DFT results

* tetragonal polymorph of ZrO2 (P42/nmc) with tin replacing 6.25% of the host cations, in-plane cell vectors of the polar phase's (001) plane scaled by 0% biaxial strain, own orientation of lowest energy, one special quasi-random Zr30Sn2O64 cell: DFT (PBEsol) (remark: not checked against measurements) shortest lattice parameter of the pseudocubic cell 5.048 angstrom, intermediate edge length of the pseudocubic cell 5.071 angstrom, longest pseudocubic lattice parameter 5.263 angstrom
* polar orthorhombic (Pca21) ZrO2 with Sc on 12.5% of the cation sites and compensating vacancies on 3.12% of the O sites, in-plane cell vectors of the polar phase's (111) plane scaled by 0% biaxial strain, own orientation of lowest energy, one special quasi-random Zr28Sc4O62 cell: DFT-LDA (remark: not checked against measurements; the best-oriented polar phase is strongly distorted) shortest lattice parameter of the pseudocubic cell 5.025 angstrom, intermediate edge length of the pseudocubic cell 5.051 angstrom, longest pseudocubic lattice parameter 5.155 angstrom
* antipolar orthorhombic (Pbca) ZrO2 with La on 12.5% of the cation sites and W on 6.25% of the cation sites, stress-free, one quasi-random Zr26La4W2O64 cell: r2SCAN meta-GGA (remark: not checked against measurements) shortest lattice parameter of the pseudocubic cell 5.133 angstrom, intermediate edge length of the pseudocubic cell 5.170 angstrom, longest pseudocubic lattice parameter 5.331 angstrom
* antipolar orthorhombic (Pbca) HfO2 doped with 6.25 cat.% Sc, charge-compensated by oxygen vacancies on 1.56% of the O sites, in-plane cell vectors of the polar phase's (111) plane scaled by -3% biaxial strain, own orientation of lowest energy, one special quasi-random Hf30Sc2O63 cell: r2SCAN meta-GGA (remark: not checked against measurements) shortest lattice parameter of the pseudocubic cell 4.960 angstrom, intermediate edge length of the pseudocubic cell 5.024 angstrom, longest pseudocubic lattice parameter 5.174 angstrom
* Ca-Nb co-doped Pbcn HfO2 (3.12 cat.% Ca, 6.25 cat.% Nb), no applied stress, one SQS realization with cell contents Hf29Nb2CaO64: r2SCAN+rVV10 (remark: not checked against measurements) shortest lattice parameter of the pseudocubic cell 4.902 angstrom, intermediate edge length of the pseudocubic cell 5.204 angstrom, longest pseudocubic lattice parameter 5.720 angstrom
* Pca2₁ ZrO2, εxx = εyy = -2% referred to the polar phase's (011) plane, this phase's own lowest-energy orientation: DFT (PBEsol) (remark: not checked against measurements) shortest lattice parameter of the pseudocubic cell 5.058 angstrom, intermediate edge length of the pseudocubic cell 5.062 angstrom, longest pseudocubic lattice parameter 5.152 angstrom
* polar orthorhombic (Pca21) ZrO2 with La on 6.25% of the cation sites and compensating vacancies on 1.56% of the O sites, in-plane cell vectors of the polar phase's (111) plane scaled by -1% biaxial strain, own orientation of lowest energy, one special quasi-random Zr30La2O63 cell: r2SCAN meta-GGA (remark: not checked against measurements) shortest lattice parameter of the pseudocubic cell 5.082 angstrom, intermediate edge length of the pseudocubic cell 5.136 angstrom, longest pseudocubic lattice parameter 5.291 angstrom
* antipolar Pbca phase of HfO2 with 3.12% of anion sites occupied by C and 3.12% of O sites left vacant for charge compensation, Hf32C2O60 supercell, cell shape and volume relaxed to zero stress: DFT-LDA (remark: not checked against measurements) shortest lattice parameter of the pseudocubic cell 4.979 angstrom, intermediate edge length of the pseudocubic cell 5.025 angstrom, longest pseudocubic lattice parameter 5.154 angstrom
* non-polar orthorhombic (Pbcn) HfO2 with Sc on 9.38% of the cation sites and P on 9.38% of the cation sites, stress-free, one quasi-random Hf26Sc3P3O64 cell: r2SCAN meta-GGA (remark: not checked against measurements) shortest lattice parameter of the pseudocubic cell 4.842 angstrom, intermediate edge length of the pseudocubic cell 5.123 angstrom, longest pseudocubic lattice parameter 5.625 angstrom
* O-deficient orthorhombic Pca2_1 HfO2 with uncompensated vacancies on 3.12% of the O sites, clamping: polar-phase (001) plane at -2% biaxial strain, orientation: lowest in energy for this phase, cell: Hf32O62: DFT (PBEsol) (remark: not checked against measurements) shortest lattice parameter of the pseudocubic cell 4.914 angstrom, intermediate edge length of the pseudocubic cell 5.123 angstrom, longest pseudocubic lattice parameter 5.239 angstrom
* polar orthorhombic (Pca21) Hf0.5Zr0.5O2 with Ba on 3.12% of the cation sites and compensating vacancies on 1.56% of the O sites, in-plane cell vectors of the polar phase's (111) plane scaled by +2% biaxial strain, own orientation of lowest energy, one special quasi-random Zr16Hf15BaO63 cell: r2SCAN meta-GGA (remark: not checked against measurements) shortest lattice parameter of the pseudocubic cell 5.099 angstrom, intermediate edge length of the pseudocubic cell 5.137 angstrom, longest pseudocubic lattice parameter 5.336 angstrom
* antipolar orthorhombic (Pbca) HfO2 doped with 6.25 cat.% Nd, charge-compensated by oxygen vacancies on 1.56% of the O sites, in-plane cell vectors of the polar phase's (111) plane scaled by +2% biaxial strain, own orientation of lowest energy, one special quasi-random Hf30Nd2O63 cell: DFT-LDA (remark: not checked against measurements) shortest lattice parameter of the pseudocubic cell 5.046 angstrom, intermediate edge length of the pseudocubic cell 5.056 angstrom, longest pseudocubic lattice parameter 5.232 angstrom
* tetragonal (P42/nmc) phase of HfO2 doped with Pr on 18.8% of cation sites, with 4.69% of the O sites vacant for charge compensation, no applied stress, one SQS realization with cell contents Hf26Pr6O61: r2SCAN meta-GGA (remark: not checked against measurements; the tetragonal cell is distorted, and is tetragonal only on average; nearer to cubic than to tetragonal) shortest lattice parameter of the pseudocubic cell 5.168 angstrom, intermediate edge length of the pseudocubic cell 5.179 angstrom, longest pseudocubic lattice parameter 5.204 angstrom
* tetragonal (P42/nmc) HfO2 with La on 12.5% of the cation sites and compensating vacancies on 3.12% of the O sites, with the dopants filling adjacent cation planes in turn, normal to the polar phase's a axis, stress-free, Hf28La4O62 cell: HSE06 hybrid DFT (remark: not checked against measurements; the tetragonal cell is distorted, and is tetragonal only on average) shortest lattice parameter of the pseudocubic cell 5.133 angstrom, intermediate edge length of the pseudocubic cell 5.181 angstrom, longest pseudocubic lattice parameter 5.201 angstrom
* Y/P co-doped tetragonal Hf0.5Zr0.5O2 (P42/nmc) with 6.25% Y and 6.25% P on the cation sites, no applied stress, one SQS realization with cell contents Hf14Zr14Y2P2O64: HSE06 hybrid DFT (remark: not checked against measurements; the tetragonal cell is distorted, and is tetragonal only on average) shortest lattice parameter of the pseudocubic cell 5.083 angstrom, intermediate edge length of the pseudocubic cell 5.115 angstrom, longest pseudocubic lattice parameter 5.193 angstrom
* (Y, V) co-doped monoclinic HfO2 (P21/c) with 6.25% Y and 6.25% V on the cation sites, no applied stress, one SQS realization with cell contents Hf28Y2V2O64: HSE06 hybrid DFT (remark: not checked against measurements) shortest lattice parameter of the pseudocubic cell 5.122 angstrom, intermediate edge length of the pseudocubic cell 5.154 angstrom, longest pseudocubic lattice parameter 5.348 angstrom
* antipolar orthorhombic (Pbca) ZrO2 doped with 6.25 cat.% In, charge-compensated by oxygen vacancies on 1.56% of the O sites, in-plane cell vectors of the polar phase's (001) plane scaled by 0% biaxial strain, own orientation of lowest energy, one special quasi-random Zr30In2O63 cell: r2SCAN meta-GGA (remark: not checked against measurements) shortest lattice parameter of the pseudocubic cell 5.059 angstrom, intermediate edge length of the pseudocubic cell 5.080 angstrom, longest pseudocubic lattice parameter 5.285 angstrom
* monoclinic (P21/c) Hf0.75Zr0.25O2 with Mg on 6.25% of the cation sites and compensating vacancies on 3.12% of the O sites, stress-free, one quasi-random Hf23Zr7Mg2O62 cell: r2SCAN meta-GGA (remark: not checked against measurements) shortest lattice parameter of the pseudocubic cell 5.130 angstrom, intermediate edge length of the pseudocubic cell 5.161 angstrom, longest pseudocubic lattice parameter 5.300 angstrom
* non-polar orthorhombic (Pbcn) Hf0.5Zr0.5O2 with S on 1.56% of the anion sites, no applied stress, one SQS realization with cell contents Hf16Zr16O63S: r2SCAN+rVV10 (remark: not checked against measurements) shortest lattice parameter of the pseudocubic cell 4.980 angstrom, intermediate edge length of the pseudocubic cell 5.211 angstrom, longest pseudocubic lattice parameter 5.684 angstrom
* antipolar Pbca phase of HfO2 with 3.12% of anion sites occupied by N and 1.56% of O sites left vacant for charge compensation, clamping: polar-phase (001) plane at 0% biaxial strain, orientation: lowest in energy for this phase, cell: Hf32O61N2: DFT (PBEsol) (remark: not checked against measurements) shortest lattice parameter of the pseudocubic cell 5.020 angstrom, intermediate edge length of the pseudocubic cell 5.054 angstrom, longest pseudocubic lattice parameter 5.224 angstrom